- gas-phase reaction AlMe(NH2)2 → Al(NH2)2 + Me: ωB97M-V//PBE0-D3(BJ) (remark: not checked against measurements) bond dissociation enthalpy at 298 K 369.4 kJ/mol, Gibbs energy of reaction at 298 K and 1 bar 324 kJ/mol, Gibbs energy of reaction at 500 K and 1 bar 292 kJ/mol, Gibbs energy of reaction at 700 K and 1 bar 260 kJ/mol
- the gas-phase reaction Te(iPr)Cl → TeCl + iPr: ωB97M-V//PBE0-D3(BJ) (remark: spin-orbit coupling is treated only roughly) bond dissociation enthalpy at 298 K 202.5 kJ/mol, Gibbs energy of reaction at 298 K and 1 bar 153 kJ/mol, Gibbs energy of reaction at 500 K and 1 bar 118 kJ/mol, Gibbs energy of reaction at 700 K and 1 bar 84 kJ/mol
- gas-phase reaction P(tBu)Cl2 → PCl2 + tBu: ωB97M(2)//PBE0-D3(BJ) bond dissociation enthalpy at 298 K 283.0 kJ/mol
- gas-phase reaction Zr(CF3)(OMe)3 → Zr(OMe)3 + CF3: CCSD(T)//PBE0-D3(BJ) (remark: not checked against measurements) bond dissociation enthalpy at 298 K 312.8 kJ/mol